adsorbate-free rutile-type TiO2(110), ordered monolayer of the phosphonic acid C11H23O3P (R-PO(OH)2 → RPO3H* + H*, R = undec-10-enyl, H* on a surface anion), 5.23 molecules/nm², 2 per cell by optB88-vdW on rev-vdW-DF2 geometries (remark: not checked against measurements; sensitive to the slab's thickness; not every molecule is bonded to the surface; protons moved, so the layer isn't quite the equation's product) => reaction energy per molecule (from the uncoated surface and the gas, negative if favourable) -3.17 eV
β-Ga2O3, clean (010) surface, ordered monolayer of the sulfonic acid C4H10O3S (R-SO3H → RSO3* + H*, R = butyl, H* on a surface anion), 4.37 molecules/nm², 3 per cell by rev-vdW-DF2 (remark: not checked against measurements; the uncoated surface has a lower, rebuilt form) => reaction energy per molecule (from the uncoated surface and the gas, negative if favourable) -2.93 eV, reaction energy per area (from the uncoated surface and the gas, negative if favourable) -12.8 eV/nm²
bare Ta(110), ordered monolayer of the amine C6H7N (R-NH2 → RNH2*, R = phenyl), 3.72 molecules per nm², 2 per cell by rev-vdW-DF2 (remark: not checked against measurements; a ring has leant over, and binds through its carbons) => reaction energy per molecule (from the uncoated surface and the gas, negative if favourable) -1.72 eV, reaction energy per area (from the uncoated surface and the gas, negative if favourable) -6.4 eV/nm²
bare Ir(111) surface, ordered monolayer of the carboxylic acid C11H5F17O2 (R-COOH → RCOO* + ½ H2, R = 1H,1H,2H,2H-perfluorodecyl), 2.62 molecules/nm², 1 per cell by r2SCAN+rVV10 on rev-vdW-DF2 geometries (remark: not checked against measurements; a thicker slab probably binds a little more strongly) => reaction energy per molecule (from the uncoated surface and the gas, negative if favourable) -1.68 eV
bare Ti(0001) surface, ordered monolayer of the thiol C4H10S (R-SH → RS* + ½ H2, R = butyl), 5.39 molecules/nm², 2 per cell by r2SCAN+rVV10 on rev-vdW-DF2 geometries (remark: not checked against measurements; r2SCAN+rVV10's magnetism here may be an artefact; without spin, though the layer may be magnetic) => reaction energy per molecule (from the uncoated surface and the gas, negative if favourable) -3.28 eV
pristine (10-10) face of AlN, ordered monolayer of the alcohol C18H38O (R-OH → RO* + H*, R = octadecyl, H* on a surface anion), 4.32 molecules/nm², 2 per cell by BEEF-vdW on rev-vdW-DF2 geometries (remark: not checked against measurements) => reaction energy per molecule (from the uncoated surface and the gas, negative if favourable) -4.01 eV
bare Au(111) surface, ordered monolayer of C6H6O (R-OH → RO* + ½ H2, R = phenyl), 3.92 molecules/nm², 2 per cell by r2SCAN+rVV10 on rev-vdW-DF2 geometries (remark: not checked against measurements; without the herringbone reconstruction) => reaction energy per molecule (from the uncoated surface and the gas, negative if favourable) 0.37 eV, work function of the uncoated surface 5.30 eV
adsorbate-free rutile-type SnO2(110), ordered monolayer of the carboxylic acid C12H25NO2 (R-COOH → RCOO* + H*, R = 11-aminoundecyl, H* on a surface anion), 3.11 molecules/nm², 2 per cell by BEEF-vdW on rev-vdW-DF2 geometries (remark: not checked against measurements; sensitive to the slab's thickness) => reaction energy per molecule (from the uncoated surface and the gas, negative if favourable) -2.82 eV